Simulation summary

At the r2SCAN meta-GGA level, Ni<sub>3</sub>PdZn<sub>4</sub>As<sub>4</sub> (space group P-43m) shows a density of states within about 0.4 eV of the Fermi energy of 0.351 states/eV per atom, a highest phonon frequency at q = 0 for the cell used in the calculation of 230.8 cm-1 and an enthalpy of mixing ΔH<sub>mix</sub> from the F-43m end members NiZnAs and PdZnAs of -1.357 meV atom⁻¹.